At the DFT-r2SCAN level, Ti5Ge2Si (space group Fmmm) shows a lattice constant a of 9.351 Å, a lattice constant b of 9.351 Å and a lattice constant c of 11.58 Å.
According to DFT-PBEsol, a (001) film of AgNiO2 (about 7 Å thick (on the ordered crystal's own axes), with Na for the outermost Ag) has a net magnetic moment of 0.1 μB/atom.
According to AM05, PtAg4 (space group I4/m) has a density of states within about 0.4 eV of the Fermi level of 0.296 states/eV per atom.
At the DFT (LDA) level, hexagonal Ca-Bi compound CaBi (space group P6₃/mmc, No. 194) (remark: doubtful: it includes the strain energy of another functional's geometry) shows a formation energy of -0.8 eV/atom.